cubic copper (Cu) (#225), W_Cu + N_i defect complex, supercell of 108 sites, pair distance 1.86 Å, 4 shared host neighbours, N with 5 neighbouring Cu by r²SCAN → change in relaxation volume upon pair formation 0.8 Å3, maximum displacement d_max of the host atoms 0.18 angstrom, W Bader charge 0.91 e, shortest W-Cu interatomic distance 2.55 angstrom, W off-site displacement 0.08 angstrom, N Bader charge -1.27 e
gaseous IrO2I2, name: diiododioxoiridium by CCSD(T)//ωB97X-D3(BJ) (remark: not checked against measurements; probably a little low, as the bonds to iodine come out too short) → vertical electron affinity (VEA) 2.82 eV